{"formula": "Ag2MgSnTe4", "sg": "I-42m", "xc": "r2SCAN+rVV10", "energy of formation [eV per atom]": -0.34}
{"formula": "NaLaTi2O6", "sg": "Pmc21, no. 26", "case": "(010) surface plane", "xc": "r2SCAN meta-GGA", "surface energy [J/m²]": 1.17}